| Crystal | Symmetry | Method | Upper limit of the phonon spectrum [1/cm] | Highest LO phonon frequency at Γ [1/cm] | DOS-weighted average phonon frequency ω_av [1/cm] | θ_D (from mean phonon frequency) [K] | Largest gap in the phonon spectrum [1/cm] | Zero-point vibrational energy (ZPVE) [meV per atom] |
|---|---|---|---|---|---|---|---|---|
| Cs2H2P2O7 | C2/c | r²SCAN | 2747 | 2712 | 611 | 1172 | 1200 | 113.7 |